reaction H2* + Cl* → HCl* + H* on Si-terminated Mo3Si(110) precovered with 8.9 Cl per nm², simulation cell of 1.35 nm² in the surface plane
functional: r2SCAN+rVV10//rev-vdW-DF2
remark: the same calculation in rev-vdW-DF2 missed its lab check on clean surfaces' barriers; the layer rearranges into a higher form than its reference, and a lower one may exist; the barrier may be too low, as DFT didn't follow the whole path; it binds differently on the clean surface
energy of the transition state less that on the clean surface, both relative to the gas: 1.32 eV

monoclinic zirconia, Au_Zr, charge 0, spin 1/2, about C1 symmetry, nucleus: O with 1 Au at 1.98 Å and 2 Zr at 2.11 to 2.16 Å, 2.78 Å from the atom with the most spin
functional: HSE
remark: this charge is never the stable one
isotropic ¹⁷O hyperfine coupling a: -5.63 MHz
axial ¹⁷O hyperfine coupling b (A∥ = a + 2b): -3.35 MHz
quadrupole coupling eQVzz/h of ¹⁷O: -7.33 MHz
field-gradient asymmetry η: 0.35
net spin on the atom (in its Voronoi cell): 0.017 electrons
net s spin on the atom (in its PAW sphere): 0.001 electrons

cubic yttrium oxide, (Al_Y + O_i) complex, charge 0, C1 symmetry, local vibrational mode: the highest of 2, mainly a stretch of O-O
functional: r²SCAN
remark: its lab check passed, but had no case like this
harmonic wavenumber: 873 cm-1
harmonic wavenumber (¹⁸O in place of ¹⁶O at the defect's O): 851 cm-1
harmonic wavenumber (¹⁸O in place of ¹⁶O at an O 1.49 Å from the defect's O): 846 cm-1

substrate-free HfO2 film 5 cation layers thick, cut parallel to the (010) plane of the monoclinic P21/c crystal, pristine surface
functional: r2SCAN+rVV10
remark: not checked against measurements; the k-mesh can miss a band edge
electron affinity (from the bulk band edge, mean of both faces): 3.68 eV

bixbyite In2O3 [Ia-3], Te on O's site, net spin 0 μB at charge +4 and 1 μB at charge +3
functional: HSE
remark: it has rearranged away from the named sites; one charge is never the lowest (negative U); such values missed their lab check
relaxation energy (charge +4, from the geometry of charge +3): 1.20 eV
Huang Rhys factor (charge +4, from the geometry of charge +3): 51
effective phonon energy (charge +4, along the +4/+3 configuration coordinate): 20 meV
effective phonon energy (charge +3, along the +4/+3 configuration coordinate): 20 meV

amorphous SrTiO3 network, reaction Ti-O + HF → Ti-F + H-O of one molecule with one Ti-O bond, single site picked for low TS energy, d(Ti–O) = 1.79 Å, attacked Ti coordination 5 O, leaving O coordination 2 Ti + 1 Sr, angles to the bond at that O = 106°, 157°
functional: PBE0-D3(BJ) on r2SCAN+rVV10 geometries
remark: the same calculation in r2SCAN+rVV10 missed its lab check on reaction energies; a learned potential made the glass; other bonds change too; the search is unsure in glasses with a metal; the molecule falls apart with no barrier; the attacked bond doesn't fully break
reaction energy (from the free gas and the empty glass, negative if favourable): -1.47 eV

gaseous SiEt2Cl2, name: dichlorodiethylsilane
functional: binary-encounter-Bethe (BEB) theory on G0W0 levels//ωB97X-D3(BJ)
remark: this method missed its lab check
peak total electron-impact ionization cross section: 21.8 Å²

SiO2/Al0.25Ga0.75N system (polar Al0.25Ga0.75N orientations), Ga atom (bonded to 3 N at 1.92 to 2.01 Å and 1 O at 2.06 Å; 1.6 Å from the defect's centre; 0.7 Å into the Al0.25Ga0.75N from the interface at the metal face (0001) of Al0.25Ga0.75N) at a Ga dangling bond (backed by three N) with added F (charge 0; at the interface at the metal face (0001) of Al0.25Ga0.75N) in a stack
functional: HSE
remark: one small model of the interface; the passivant doesn't stay bonded at the defect; the defect has rebonded away from its first site
intrinsic-atomic-orbital (IAO) charge of Ga (ground state): 0.99 e

one Nb adatom at the triangular-microfaceted B step of the Ir(111) surface
functional: transition-state theory on PBEsol with r2SCAN+rVV10's prefactor
remark: the same calculation in r2SCAN+rVV10 missed its lab check on barriers
rate per path of hopping along the step's foot (25 °C): 0.64 s⁻¹
rate per path of hopping along the step's foot (100 °C): 200 s⁻¹
rate per path of hopping along the step's foot (250 °C): 140000 s⁻¹
rate per path of hopping along the step's foot (400 °C): 5.5e+06 s⁻¹

aqueous [Ga(C5H10NO2S)(H2O)4]²⁺, octahedral, singlet, ligand bound by 1 amine N and 1 carboxyl O; ligand, in any protonation state: L-methioninate
functional: B3LYP-D4/C-PCM with 12 explicit outer waters
mean bond length from Ga to the ligand's carboxyl O: 1.972 Å
mean bond length from Ga to the ligand's amine N: 2.059 Å
mean bond length from Ga to water: 2.013 Å
number of hydrogen bonds donated to the outer waters: 8
number of hydrogen bonds accepted from the outer waters: 4

cubic Zn7MgSe8 [No. 216], Si_Se, ordered alloy, 16e Wyckoff site, 4-fold Zn coordination, average bond length 2.47 Å
functional: G₀W₀@r2SCAN + r2SCAN relaxation energies
remark: a charge may not be stable; an unsure finite-size correction; may be too deep; the host's gap may be too narrow; not converged with the cell's size; not checked against measurements
transition level above valence band (+4/+2): 0.46 eV

HZO (HfZrO4) [No. 7], N_i, spin state with total moment 0 μB for defect charge +3 and 1 μB for defect charge +2, metastable form of the defect at charge +2
functional: r²SCAN
mass-weighted displacement ΔQ between the charge states (+3/+2): 6.51 amu^½ Å
largest displacement of an atom between the charge states (+3/+2): 0.98 Å